Computed values

Task: estimate the optB88-vdW//rev-vdW-DF2 result for the surface reaction CH₃C(CH)CH₂(ads) + O(ads) → CH₃C(CH)CH(ads) + OH(ads) on Mo(321) (remark: the same calculation in rev-vdW-DF2 missed its lab check).
Answer: reaction barrier referenced to the separately adsorbed reactants 1.09 eV